Simulation summary

r²SCAN gives Ba$_3$CrN$_3$ in P6$_3$/m, #176 a mean Bader atomic volume of barium of 29.5 Å^3, a mean Bader atomic volume of chromium of 14.6 Å^3 and a mean Bader atomic volume of nitrogen of 18.3 Å^3.
r2SCAN+rVV10 shifted to the HSE06 gap predicts that La$_2$CdCl$_8$ in C2/m, #12 has a long-wavelength refractive index of 1.86, a high-frequency dielectric constant of 3.46, an index of refraction at 589 nm of 1.89, a double refraction at long wavelengths of 0.094, a birefringence at 589 nm of 0.101 and a ν$_d$ of 36.
r²SCAN predicts that Ag$_2$MgGeS$_4$ in I-4, #82 has a Ge quadrupolar coupling constant C$_Q$ (absolute value) of 0.925 MHz, a highest Ge NQR frequency of 0.154 MHz, an electric field gradient V$_{zz}$ at S of 13.6 ×10²¹ V/m², an EFG asymmetry parameter η at the S site of 0.05, a S quadrupolar coupling constant C$_Q$ (absolute value) of 22.8 MHz and a highest S NQR frequency of 11.4 MHz.
r²SCAN gives Li$_7$VAs$_4$ in C2/c, #15 an E$_{form}$ of -0.77 eV per atom.
r²SCAN predicts that SrMg$_{11}$Cu in C2/m, #12 has a 450 nm reflectance of 82 %, a 550 nm reflectance of 82 %, a 633 nm reflectance of 81 % and a 650 nm reflectance of 81 %.
r²SCAN gives Co$_2$Zn in I4/mmm, #139 an ε$_2$^inter(3 eV) of 9.8 and an ε$_2$^inter(5 eV) of 7.0.
r2SCAN+rVV10 predicts that RbAg$_2$SnCl$_8$ in P-1, #2 has a density of states at the Fermi level with spin-orbit coupling of 0.14 per eV per atom.
HSE06 gives HfZrIr2Sb2 in Pm a calculated bandgap of 2.03 eV.
r2SCAN+rVV10 predicts that Cs$_3$In$_2$Br$_7$ in I4/mmm, #139 has a volume of 38.2 A^3/atom.
r2SCAN+U predicts that scheelite HoCrO$_4$ has a number of electrons in occupied 5d states per Ho atom of 1.1, an occupied Ho 5d band center relative to the valence band maximum of -4.46 eV, a number of electrons in occupied 3d states per Cr atom of 3.9, an occupied Cr 3d band center relative to the valence band maximum of -4.61 eV, a number of electrons in occupied 2p states per O atom of 4.8 and an occupied O 2p band center relative to the valence band maximum of -3.72 eV.
r²SCAN gives Ca$_2$Ir$_3$O$_8$ in R-3m, #166 a ⟨q$_{Bader}$⟩(Ca) of 1.62 e, a ⟨q$_{Bader}$⟩(Ir) of 1.72 e and a ⟨q$_{Bader}$⟩(O) of -1.05 e.
r²SCAN gives Tl2Rh2NpS6 in C2/m a volume of 23.2 A^3/atom.
r²SCAN gives Ba$_2$PdScO$_6$ in Fm-3m, #225 a D(E$_F$) of 0.52 per eV per atom.
r²SCAN gives Y$_5$CoIn$_2$ in Pbam, #55 a volume of 26.6 A^3/atom.
r²SCAN predicts that Zn$_{12}$InAl$_6$ in R-3m, #166 has an ε$_2$^inter(3 eV) of 7.8 and an ε$_2$^inter(5 eV) of 1.8.
r²SCAN gives BaAuZn$_2$ in R3m, #160 a number of electrons in occupied 5p states per Ba atom of 6.0, a barium 5p band centre (filled states only, Fermi level at zero) of -14.27 eV, a number of electrons in occupied 5d states per Au atom of 9.8, a gold 5d band centre (filled states only, Fermi level at zero) of -4.92 eV, a number of electrons in occupied 3d states per Zn atom of 10 and a zinc 3d band centre (filled states only, Fermi level at zero) of -7.53 eV.
r²SCAN gives ZrNiZn$_2$ in Pmmn, #59 an electric field gradient V$_{zz}$ at Zr of -5.04 ×10²¹ V/m², an EFG asymmetry parameter η at the Zr site of 0.68, a Zr quadrupolar coupling constant C$_Q$ (absolute value) of 21.5 MHz, a highest Zr NQR frequency of 5.98 MHz, an electric field gradient V$_{zz}$ at Ni of -0.72 ×10²¹ V/m² and an EFG asymmetry parameter η at the Ni site of 0.22.
r²SCAN predicts that BaZnPF in P4/nmm, #129 has a pressure derivative of the band gap of -2.3 meV/GPa, a calculated change in band gap per unit volumetric strain of 0.14 eV, a calculated hydrostatic deformation potential of the lowest direct gap (dE/d ln V) of 0.14 eV and a bulk modulus of 59.9 GPa.
r²SCAN predicts that rubicline (RbAlSi$_3$O$_8$) has an effective mass of holes in a direction inclined at 7° to [111] of 3.4 m_e and an effective mass of holes in a direction inclined at 10° to [1−1−1] of 14 m_e.
r2SCAN+U+rVV10 gives Cu2PuBr6 in P21/c a ⟨q$_{Bader}$⟩(Cu) of 0.54 e, a ⟨q$_{Bader}$⟩(Pu) of 2.01 e and a ⟨q$_{Bader}$⟩(Br) of -0.52 e.
r2SCAN+rVV10 predicts that Zn$_3$SbBr$_3$ in Pm, #6 has an energy spacing of the two uppermost valence bands of 1.02 eV.
r2SCAN+rVV10 gives TlPbTeI in R3m, #160 an electric field gradient V$_{zz}$ at Tl of -5.05 ×10²¹ V/m², an EFG asymmetry parameter η at the Tl site of 0.00, an electric field gradient V$_{zz}$ at Pb of 3.07 ×10²¹ V/m², an EFG asymmetry parameter η at the Pb site of 0.00, an electric field gradient V$_{zz}$ at Te of -5.22 ×10²¹ V/m² and an EFG asymmetry parameter η at the Te site of 0.00.
r2SCAN+rVV10 gives Y$_{10}$NiSb$_5$ in Pmc2$_1$, #26 a volume of 27.2 A^3/atom.
r2SCAN+rVV10 predicts that MnSbS$_2$Br in C2/m, #12 has a CBM effective mass of 0.52 m_e.